First-principles data

At the PBEsol at r²SCAN's lattice level, C on Si's site next to interstitial Cu in alpha-quartz SiO2 [P3221] (charge 0, C1 symmetry, local vibrational mode: the 3rd highest of 3, in a phonon gap) (remark: its lab check passed, but had no case like this) shows a harmonic frequency of 926 1/cm.